DFT results

HSE06 hybrid DFT gives Ni<sub>3</sub>Sn<sub>2</sub>V(PO<sub>4</sub>)<sub>6</sub> (R3) a calculated band gap of 2.6 eV.